With PET-OMat-S (machine-learned potential), we obtain for CuMoPt2 in P4/mmm, no. 123 a ΔHf of -0.29 eV atom⁻¹.
With HSE06, we obtain for Ag2CdS2SeSnTe in Cm, no. 8 a ΔHf of -0.40 eV atom⁻¹.
Calculations on NbP2 (niobium diphosphide) in C2/m, no. 12 with PET-OMat-S (machine-learned potential) yield a ΔHf of -0.63 eV atom⁻¹.
Calculations on ordered BaTe0.75Se0.25S in Cm, no. 8 with SCAN+rVV10 (remark: doubtful: it includes the strain energy of another functional's geometry) yield a ΔHf of -1.56 eV atom⁻¹.
With WC, we obtain for Al2S2Se in I41md, no. 109 a ΔHf of -1.03 eV atom⁻¹.
Calculations on Co3CuRe2Si3 in Amm2, no. 38 with MACE-MPA-0 (machine-learned potential) (remark: doubtful: it relaxed to a cell whose proportions differ from the given one's by over 8%) yield a ΔHf of -0.25 eV atom⁻¹.
Calculations on Cs2O4Os in I-42m, no. 121 with r2SCAN yield a ΔHf of -1.47 eV atom⁻¹.
With PBEsol, we obtain for ordered Sr1.5Ca2.5NiS6 in R32, no. 155 a ΔHf of -1.55 eV atom⁻¹.
With optB88-vdW, we obtain for Li8OS3 in Pm-3m, no. 221 a ΔHf of -1.60 eV atom⁻¹.
Calculations on IrNi in I41/amd, no. 141 with HSE06 (remark: doubtful: it includes the strain energy of another functional's geometry) yield a ΔHf of 0.07 eV atom⁻¹.
With HSE06, we obtain for TlF3 (thallium(III) fluoride) in Pnma, no. 62 (remark: doubtful: it includes the strain energy of another functional's geometry) a ΔHf of -1.83 eV atom⁻¹. In the lab, TlF3 (Pnma) shows a formation enthalpy of -573.2 kJ/mol (298 K).
Calculations on BiCa2Pd3 in R-3m, no. 166 with r2SCAN yield a ΔHf of -0.69 eV atom⁻¹.